Simulation summary

[LDA] Rb2LiCrI6 (P-3m1) (remark: doubtful): CBM effective mass = 0.78 m_e
[r2SCAN] AgInSe2 (R-3m), (11-20)-oriented surface, 3.9 Å thick layer: avg. NN distance r_NN = 2.478 Å, distance between the top and bottom atomic planes of the slab = 3.305 Å, closest atom–atom distance = 2.440 Å
[vdW-DF2] Zr4PtIn3 (P4/mmm): DOS within ~0.4 eV of E_F = 0.770 states/eV per atom
[BEEF-vdW] Fe (R-3m), (0001)-oriented surface, 13.5 Å thick layer: work function φ = 5.3 eV [expt.: Fe (Im-3m): work function 4.5 eV (approximate value)]
[r2SCAN] V2FeCoPtNi3 (Imm2): cell volume per atom = 12 Å³/atom
[r2SCAN] In2AlAsSb2 (P1): photon energy at which the absorption coefficient reaches 10 μm⁻¹ = 1.767 eV, reflectance R at λ = 589 nm = 40.85 %, refractive index at 193 nm = 0.866, imaginary part of the refractive index at 193 nm = 2.303
[HISS] Sn3GeSi2 (Cm), (010)-oriented surface, 6.4 Å slab, dangling bonds saturated with H: theoretical lowest direct band-gap energy E_dir = 2.163 eV
[AM05] In5AlP4Sb2 (P3m1), Sn(Sb) (site 1 of 2), 1 of 6 replaced: theoretical HOMO-LUMO gap = 0.000 eV
[LDA] In3AlAs2Sb2 (R3m), Mg substituting for In (next to 4 Sb), 16.7% Mg: theoretical HOMO-LUMO gap = 0.000 eV
[PBEsol] LiBa2RuO6 (Fm-3m), Sr(Ba), 1 of 8 replaced: DOS within ~0.4 eV of E_F = 0.525 states/eV per atom, net μ_spin per cell = 0.000 μ_B, max. atomic spin moment m_s = 0.000 μ_B
[PBEsol+DMFT] Sc2Co3RhSn2 (Fmmm) (remark: doubtful: the result may owe much to the strain of another method's geometry): quasiparticle mass enhancement = 1.663
[HSE06] D024 TiPt3, Mo(Ti) (site 1 of 2), 1 of 8 replaced: DOS within ~0.4 eV of E_F = 0.319 states/eV per atom